When the (111) surface of bcc Fe [Im-3m] (9.0 Å film) is calculated with WC, the density of states within about 0.2 eV of the Fermi level is 1.172 states/eV per atom, the spin polarisation near the Fermi level is 6.11 % and the largest spin moment on one atom is 2.804 μB.